Simulation summary

Task: estimate the HSE06 on r2SCAN geometries result for MgZnO2 in space group Pmc2₁ doped to 2.6×10²¹ cm⁻³ with Mo on the Mg sublattice (12.5% of sites) (ordered alloy, periodic array of neutral dopants, at the undoped r2SCAN lattice, site symmetry 1, no spin-orbit coupling) (remark: not checked against measurements).
Answer: calculated undoped host band gap 3.845 eV

Q: What does HSE06 on r2SCAN geometries give for heavily Se-doped 4H-SiC (P6_3mc) with 2.78% substitution on the Si sublattice (1.3×10²¹ cm⁻³) (neutral dopant in a periodic supercell, quasi-cubic site with 4 C neighbors, undoped r2SCAN lattice parameters, 3m site symmetry, without SOC) (remark: not checked against measurements)?
A: The calculated undoped host band gap is 3.137 eV.

Task: estimate the TASK on r2SCAN geometries result for InP (F-43m) with Pb on 6.25% of the In sites (1.2×10²¹ cm⁻³) (periodic array of neutral dopants, at the undoped r2SCAN+rVV10 lattice, no spin-orbit coupling) (remark: not checked against measurements).
Answer: calculated undoped host band gap 1.814 eV

Task: estimate the LAK on r2SCAN geometries result for CdTe (F-43m) with Li on 1.56% of the Cd sites (2.3×10²⁰ cm⁻³) (periodic array of neutral dopants, at the undoped r2SCAN+rVV10 lattice, no spin-orbit coupling) (remark: not checked against measurements).
Answer: calculated undoped host band gap 1.410 eV